Calculated properties

Task: estimate the r2SCAN result for Ba3CoO5 in I4/mcm, no. 140.
Answer: density 5.93 g/cm³ and cohesive energy 5.19 eV/atom

Q: What does PBE0 give for KLu(CO3)2 in C2/c, no. 15?
A: The calculated band gap is 7.19 eV.